DFT results

When layered perovskite Sr5Ti4O13 (Ruddlesden-Popper type) with Pb occupying 4 of the Sr sites in every 2 formula units (lowest arrangement found, stress-free, space group P-1) is calculated with r²SCAN+rVV10 (remark: not checked against measurements), the effective coordination number of Sr is 11.7, the largest displacement of Sr from its ideal site is 0.17 Å, the mean bond length of Ti is 1.941 Å, the shortest bond of Ti is 1.802 Å, the effective coordination number of Ti is 5.6 and the largest displacement of Ti from its ideal site is 0.23 Å.
When perovskite SrHfO3 with 2 Nd substituting for Sr and 1 Sr vacancy per 8 formula units (lowest arrangement found, stress-free, space group Pm) is calculated with r²SCAN+rVV10 (remark: not checked against measurements), the effective coordination number of Sr is 7.9, the largest displacement of Sr from its ideal site is 0.23 Å, the mean bond length of Hf is 2.076 Å, the shortest bond of Hf is 2.016 Å, the effective coordination number of Hf is 6 and the largest displacement of Hf from its ideal site is 0.08 Å.